DFT results

| formula | space group | case | functional | remark | result |
|---|---|---|---|---|---|
| CoSi2 | Fm-3m, no. 225 | substrate-free layer, 0.71 nm thick, parallel to the (100) plane, 5 atomic layers, both faces Si-terminated, with 7.1 Cl atoms/nm² adsorbed in an ordered layer on the top face | PBEsol on rescaled r2SCAN geometries | not checked against measurements | adsorption energy per Cl atom (against ½ Cl2, negative if bound, without zero-point energy) -2.04 eV |
| Ti at the (11-21)[1-100] symmetric tilt grain boundary in hcp Ru | - | 1.19 solute atoms per nm² | DFT-PBEsol | the same calculation in r2SCAN missed its lab check | segregation energy from its most stable site in bulk Ru (negative if bound) (most stable site) -0.44 eV |
| the reaction W(C2H5)F4* → W(C2H5)F3* + F* on W(110) | - | - | RPBE//rev-vdW-DF2 | this method puts whole depositions too far uphill | reaction energy (each species adsorbed separately) -0.52 eV |
| amorphous In-Ga-Zn oxide (In:Ga:Zn = 2:1:2) | - | Zn atom (bonded to 4 O; 3.79 Å from the defect) at an O vacancy holding one H (charge -1; as H on metal; the missing O was bonded to 2 In and 2 Zn; nearest metals Zn at 2.0 Å, In at 2.1 Å, In at 2.3 Å, Zn at 2.4 Å and Ga at 2.7 Å) | HSE06 on r2SCAN geometries | such values missed their lab check; a learned potential made the glass; it may ionize in a larger cell; metals trap two of the electrons, and in HSE06 such forms are almost never as stable as charge +1 | quadrupole coupling C_Q of ⁶⁷Zn 14.9 MHz |
| coincidence interface of Si-terminated NiSi2(111) with N-terminated TiN(111) | - | matched at 7:12 surface cells, rotated by 10.9°, TiN strained by -2.8% and -2.8% | DFT-r2SCAN | this method missed its lab check; an idealized interface; a lower structure may exist; the parted face is only metastable | work of adhesion 2.26 J/m²; work of separation (each face keeping its interfacial atoms) 2.69 J/m² |
| surface reaction C4(star, ad) → CCC(ad) + C(ad) on the Al-terminated RuAl(100) slab | - | star-C4: three bare carbon atoms around a fourth | harmonic transition-state theory on RPBE//rev-vdW-DF2 | - | log10 of the forward rate constant in s⁻¹ (200 °C) 11.6; log10 of the forward rate constant in s⁻¹ (300 °C) 11.9; log10 of the forward rate constant in s⁻¹ (400 °C) 12.1; log10 of the backward rate constant in s⁻¹ (300 °C, per site at unit coverages) -4.7 |
| first transition state in the aqueous cleavage of the Si-O bond of Si(OH)3-OSiH3 (a cluster model of SiO2) by HF with acetic acid | - | 3 further explicit waters, etchant at 1 mol/L, its parts already together, associative path; at this point: Si-F forms | ωB97M-V/SMD//B3LYP-D4 | - | Si-O Wiberg bond order (bond to the leaving group) 0.66; intrinsic atomic orbital charge on the central Si 1.91 e; intrinsic atomic orbital charge on the leaving O -1.03 e; Si-F Wiberg bond order (forming bond) 0.20 |
| SiOCN glass (H atomic fraction 11%, model stoichiometry Si40O40N18C10H14) | - | one CO2 molecule, at one cell's lowest site, centred 3.1 Å from the nearest atom of the undisturbed glass, closest contact O to H 2.70 Å, at rest | r2SCAN+rVV10 | the glass is a bond-switching model; for the intact gas, which may also react with the glass | harmonic wavenumber of the guest with the glass held still (highest mode) 2410 cm-1; harmonic wavenumber of the guest with the glass held still (2nd highest mode) 1350 cm-1; harmonic wavenumber of the guest with the glass held still (3rd highest mode) 640 cm-1; harmonic wavenumber of the guest with the glass held still (4th highest mode) 640 cm-1; harmonic wavenumber of the guest with the glass held still (5th highest mode) 90 cm-1; harmonic wavenumber of the guest with the glass held still (6th highest mode) 80 cm-1 |